Computed values

With PBEsol, we obtain for a (11-20)-oriented surface of NaCd4As3 (R-3m) (4.4 Å thick layer) an ionization energy of 4.47 eV.